Cu2CdSiSe3S (space group Cm) by Boltzmann equation in r2SCAN => relative coherence contribution to the lattice thermal conductivity at 300 K (BTE, r2SCAN) 3.20 %, r2SCAN Boltzmann-transport lattice thermal conductivity anisotropy (highest/lowest direction) at 300 K 1.20, smallest principal value of the lattice thermal conductivity tensor at 300 K from the Boltzmann transport equation with r²SCAN 2.92 W m⁻¹ K⁻¹, average phonon broadening relative to mode frequency at 300 K from the BTE with the r2SCAN functional 3.45 %, r2SCAN direction-averaged lattice thermal conductivity κ_L at 300 K 3.23 W m⁻¹ K⁻¹
orthorhombic YAlGeO5 (space group No. 55) by Boltzmann equation in r2SCAN => relative coherence contribution to the lattice thermal conductivity at 300 K (BTE, r2SCAN) 5.75 %, r2SCAN Boltzmann-transport lattice thermal conductivity anisotropy (highest/lowest direction) at 300 K 1.32, smallest principal value of the lattice thermal conductivity tensor at 300 K from the Boltzmann transport equation with r²SCAN 9.27 W m⁻¹ K⁻¹, average phonon broadening relative to mode frequency at 300 K from the BTE with the r2SCAN functional 1.24 %, r2SCAN direction-averaged lattice thermal conductivity κ_L at 300 K 10.9 W m⁻¹ K⁻¹
MnSnF6 (space group R-3) by Boltzmann equation in r2SCAN => relative coherence contribution to the lattice thermal conductivity at 300 K (BTE, r2SCAN) 10.00 %, average phonon broadening relative to mode frequency at 300 K from the BTE with the r2SCAN functional 4.00 %
CuPt-ordered GaAs0.5P0.5 by Boltzmann equation in r2SCAN => relative coherence contribution to the lattice thermal conductivity at 300 K (BTE, r2SCAN) 0.23 %, r2SCAN Boltzmann-transport lattice thermal conductivity anisotropy (highest/lowest direction) at 300 K 1.10, smallest principal value of the lattice thermal conductivity tensor at 300 K from the Boltzmann transport equation with r²SCAN 39.32 W m⁻¹ K⁻¹, average phonon broadening relative to mode frequency at 300 K from the BTE with the r2SCAN functional 0.56 %, orientation-averaged phonon thermal conductivity at 300 K from r²SCAN Boltzmann transport calculations 42.07 W m⁻¹ K⁻¹; vs expt.: GaAs0.5P0.5 (alloy, F-43m): thermal conductivity 14 W/(m K) (polycrystal, 273 K, Te-, Se- or Si-doped, n = 2-4e18 cm-3)
tetragonal AgMg2InTe4 (space group No. 121) by Boltzmann equation in r2SCAN => relative coherence contribution to the lattice thermal conductivity at 300 K (BTE, r2SCAN) 2.43 %, r2SCAN anisotropy ratio (max/min) of the lattice thermal conductivity κ_L at 300 K 1.05, r2SCAN phonon thermal conductivity κ_ph in the direction of poorest heat conduction at 300 K 2.75 W m⁻¹ K⁻¹, mean relative phonon linewidth at 300 K (r2SCAN) 1.5 %, orientation-averaged phonon thermal conductivity at 300 K from r²SCAN Boltzmann transport calculations 2.85 W m⁻¹ K⁻¹
tetragonal BaHfN2 (space group No. 129) by Boltzmann equation in r2SCAN => relative coherence contribution to the lattice thermal conductivity at 300 K (BTE, r2SCAN) 2.93 %, r2SCAN Boltzmann-transport lattice thermal conductivity anisotropy (highest/lowest direction) at 300 K 1.80, r2SCAN phonon thermal conductivity κ_ph in the direction of poorest heat conduction at 300 K 4.21 W m⁻¹ K⁻¹, average phonon broadening relative to mode frequency at 300 K from the BTE with the r2SCAN functional 1.72 %, orientation-averaged phonon thermal conductivity at 300 K from r²SCAN Boltzmann transport calculations 6.44 W m⁻¹ K⁻¹
tetragonal Ba3In2O6 (space group No. 139) by Boltzmann equation in r2SCAN => relative coherence contribution to the lattice thermal conductivity at 300 K (BTE, r2SCAN) 15.30 %, r2SCAN Boltzmann-transport lattice thermal conductivity anisotropy (highest/lowest direction) at 300 K 1.38, smallest principal value of the lattice thermal conductivity tensor at 300 K from the Boltzmann transport equation with r²SCAN 1.90 W m⁻¹ K⁻¹, average phonon broadening relative to mode frequency at 300 K from the BTE with the r2SCAN functional 5.74 %, orientation-averaged phonon thermal conductivity at 300 K from r²SCAN Boltzmann transport calculations 2.38 W m⁻¹ K⁻¹, r²SCAN κ_l,avg at T = 300 K and grain size d = 20 nm 1.55 W m⁻¹ K⁻¹
rhombohedral GeSiO3 (space group No. 148) by Boltzmann equation in r2SCAN+rVV10 => relative coherence contribution to the lattice thermal conductivity at 300 K (BTE, r2SCAN) 1.90 %, r2SCAN Boltzmann-transport lattice thermal conductivity anisotropy (highest/lowest direction) at 300 K 4.39, smallest principal value of the lattice thermal conductivity tensor at 300 K from the Boltzmann transport equation with r²SCAN 6.42 W m⁻¹ K⁻¹, average phonon broadening relative to mode frequency at 300 K from the BTE with the r2SCAN functional 1.64 %, orientation-averaged phonon thermal conductivity at 300 K from r²SCAN Boltzmann transport calculations 20.91 W m⁻¹ K⁻¹
chalcopyrite BeSnAs2 by Boltzmann equation in r2SCAN+rVV10 => relative coherence contribution to the lattice thermal conductivity at 300 K (BTE, r2SCAN) 0.46 %, ratio of the largest to the smallest principal lattice thermal conductivity at 300 K in r2SCAN with van der Waals interactions 1.14, smallest principal value of the lattice thermal conductivity tensor at 300 K from r²SCAN with van der Waals interactions 23.02 W m⁻¹ K⁻¹, mean relative phonon linewidth at 300 K (dispersion-corrected r2SCAN) 0.3 %, orientation-averaged phonon thermal conductivity at 300 K from r²SCAN Boltzmann transport calculations 25.23 W m⁻¹ K⁻¹
tetragonal AgMg2AlTe4 (space group No. 121) by Boltzmann equation in r2SCAN => relative coherence contribution to the lattice thermal conductivity at 300 K (BTE, r2SCAN) 2.48 %, r2SCAN Boltzmann-transport lattice thermal conductivity anisotropy (highest/lowest direction) at 300 K 1.02, smallest principal value of the lattice thermal conductivity tensor at 300 K from the Boltzmann transport equation with r²SCAN 2.85 W m⁻¹ K⁻¹, mean relative phonon linewidth at 300 K (r2SCAN) 1.5 %, orientation-averaged phonon thermal conductivity at 300 K from r²SCAN Boltzmann transport calculations 2.87 W m⁻¹ K⁻¹
tetragonal Cd2SnSe4 (space group No. 82) by Boltzmann equation in r2SCAN+rVV10 => relative coherence contribution to the lattice thermal conductivity at 300 K (BTE, r2SCAN) 1.89 %, r2SCAN Boltzmann-transport lattice thermal conductivity anisotropy (highest/lowest direction) at 300 K 1.50, smallest principal value of the lattice thermal conductivity tensor at 300 K from the Boltzmann transport equation with r²SCAN 2.46 W m⁻¹ K⁻¹, average phonon broadening relative to mode frequency at 300 K from the BTE with the r2SCAN functional 1.23 %, isotropically averaged lattice contribution to the thermal conductivity at 300 K (vdW-corrected r2SCAN) 3.28 W m⁻¹ K⁻¹
tetragonal BaNb4O5F (space group No. 123) by Boltzmann equation in r2SCAN => relative coherence contribution to the lattice thermal conductivity at 300 K (BTE, r2SCAN) 2.30 %, average phonon broadening relative to mode frequency at 300 K from the BTE with the r2SCAN functional 0.89 %
alpha-MnSe by Boltzmann equation in r2SCAN => relative coherence contribution to the lattice thermal conductivity at 300 K (BTE, r2SCAN) 3.59 %, average phonon broadening relative to mode frequency at 300 K from the BTE with the r2SCAN functional 3.71 %
HfSe3 (space group P21/m) by Boltzmann equation in r2SCAN+rVV10 => relative coherence contribution to the lattice thermal conductivity at 300 K (BTE, r2SCAN) 2.26 %, r2SCAN Boltzmann-transport lattice thermal conductivity anisotropy (highest/lowest direction) at 300 K 9.35, smallest principal value of the lattice thermal conductivity tensor at 300 K from r²SCAN with van der Waals interactions 0.856 W m⁻¹ K⁻¹, mean relative phonon linewidth at 300 K (dispersion-corrected r2SCAN) 2.2 %, orientation-averaged phonon thermal conductivity at 300 K from r²SCAN Boltzmann transport calculations 4.43 W m⁻¹ K⁻¹
monoclinic BaPd2S4 (space group No. 11) by Boltzmann equation in r2SCAN => relative coherence contribution to the lattice thermal conductivity at 300 K (BTE, r2SCAN) 4.57 %, r2SCAN Boltzmann-transport lattice thermal conductivity anisotropy (highest/lowest direction) at 300 K 1.82, smallest principal value of the lattice thermal conductivity tensor at 300 K from the Boltzmann transport equation with r²SCAN 2.03 W m⁻¹ K⁻¹, average phonon broadening relative to mode frequency at 300 K from the BTE with the r2SCAN functional 1.52 %, r2SCAN direction-averaged lattice thermal conductivity κ_L at 300 K 2.8 W m⁻¹ K⁻¹
InAl2F9 (space group P321) by Boltzmann equation in r2SCAN => relative coherence contribution to the lattice thermal conductivity at 300 K (BTE, r2SCAN) 12.26 %, r2SCAN Boltzmann-transport lattice thermal conductivity anisotropy (highest/lowest direction) at 300 K 1.60, smallest principal value of the lattice thermal conductivity tensor at 300 K from the Boltzmann transport equation with r²SCAN 3.24 W m⁻¹ K⁻¹, average phonon broadening relative to mode frequency at 300 K from the BTE with the r2SCAN functional 2.53 %, orientation-averaged phonon thermal conductivity at 300 K from r²SCAN Boltzmann transport calculations 3.90 W m⁻¹ K⁻¹, r²SCAN κ_l,avg at T = 300 K and grain size d = 20 nm 2.32 W m⁻¹ K⁻¹